Calculated properties

Formula; Space group; System; Method; Result
PbGe; P3m1; Ag atom occupying a Pb lattice site (site 1 of 3), 1 of 12 replaced; DFT-PBEsol; N(E) within ~0.4 eV of EF 0.416 states/eV per atom
TiNbCo6; P4/mmm; -; DFT-PBEsol; calculated electronic band gap 0.00 eV